We ran r2SCAN on the (112) surface plane of orthorhombic NbV2S (space group Cmcm, orthorhombic) and found that its surface energy is 2.0 J/m2. We ran r2SCAN+rVV10 on trigonal SnAsS (space group P-3m1, trigonal) and found that its volume is 24 Å³/atom. When tetragonal La4NiSb5 (space group P-4m2, tetragonal) is calculated with r2SCAN+rVV10, the formation energy is -1.2 eV/atom. We ran r2SCAN on triclinic ZrNiAg2 (space group P-1, triclinic) and found that its calculated band gap is 0.0 eV.